Calculations on the reaction Ru(tmm)* + O* → Ru(CH2C(CH)CH2)* + OH* on Ru(10-11) (tmm: trimethylenemethane) with optB88-vdW//rev-vdW-DF2 (remark: the same calculation in rev-vdW-DF2 missed its lab check) yield an activation barrier from the separately adsorbed reactants of 1.46 eV.